NiSi2, B step (close-packed, with a triangular microfacet) on the (111) surface, fluorite structure, unreconstructed, one layer high | RPBE on rescaled PBEsol geometries (remark: not checked against measurements; not converged with the slab's thickness or the k-mesh; not resolved from the numerical error) | step-step repulsion strength A (energy per length A/w² at step spacing w): 36 meV Å